DFT results

YFe2Ga2B (yttrium iron gallium boride) (P4/mmm) / r2SCAN meta-GGA / bare conduction-electron plasma energy Ep 2.21 eV / lowest volume plasmon energy Ep 15.24 eV / solar absorptance at zero transmittance 49 % / daylight transmission at 10 nm thickness 32 % / interband ε2 averaged over 800–2500 nm 35
Y2P (R-3m) / r2SCAN+rVV10 / bare conduction-electron plasma energy Ep 3.12 eV / smallest principal Drude plasma energy ħω_p 1.85 eV / lowest volume plasmon energy Ep 14.59 eV / −Re(ε)/Im(ε) at a wavelength of 633 nm 0.05 / solar absorptance at zero transmittance 56 % / daylight transmission at 10 nm thickness 57 %
SrPdAuSi2 (strontium palladium gold silicide) (I-4m2) / r2SCAN meta-GGA / bare conduction-electron plasma energy Ep 5.38 eV / smallest principal Drude plasma energy ħω_p 5.09 eV / lowest volume plasmon energy Ep 14.33 eV / −Re(ε)/Im(ε) at a wavelength of 633 nm 0.39 / solar absorptance at zero transmittance 41 % / daylight transmission at 10 nm thickness 43 %
Cu2GaSe3 (Imm2) / r2SCAN meta-GGA / bare conduction-electron plasma energy Ep 2.98 eV / smallest principal Drude plasma energy ħω_p 2.62 eV / lowest volume plasmon energy Ep 1.61 eV / width of the transparency window above the plasmon 0.00 eV / solar absorptance at zero transmittance 65 % / daylight transmission at 10 nm thickness 81 %
Rb2Au2Pb (C2/c) / r2SCAN meta-GGA / bare conduction-electron plasma energy Ep 1.94 eV / smallest principal Drude plasma energy ħω_p 1.64 eV / lowest volume plasmon energy Ep 7.06 eV / solar absorptance at zero transmittance 53 % / daylight transmission at 10 nm thickness 39 % / energy width ΔE of the hyperbolic window 0.00 eV
Pd2HfGa intermetallic (Pmmn) / r2SCAN meta-GGA / bare conduction-electron plasma energy Ep 3.56 eV / smallest principal Drude plasma energy ħω_p 3.42 eV / lowest volume plasmon energy Ep 13.56 eV / solar absorptance at zero transmittance 48 % / daylight transmission at 10 nm thickness 22 % / energy width ΔE of the hyperbolic window 0.00 eV
Mg2AgGa2 (P4/mbm) / r2SCAN meta-GGA / bare conduction-electron plasma energy Ep 6.37 eV / smallest principal Drude plasma energy ħω_p 5.65 eV / lowest volume plasmon energy Ep 1.96 eV / width of the transparency window above the plasmon 0.00 eV / −Re(ε)/Im(ε) at a wavelength of 633 nm 0.44 / solar absorptance at zero transmittance 28 %
Sr6Zn5Al intermetallic (Cmmm) / r2SCAN meta-GGA / bare conduction-electron plasma energy Ep 3.71 eV / smallest principal Drude plasma energy ħω_p 3.61 eV / lowest volume plasmon energy Ep 9.49 eV / −Re(ε)/Im(ε) at a wavelength of 633 nm 0.58 / solar absorptance at zero transmittance 33 % / daylight transmission at 10 nm thickness 36 %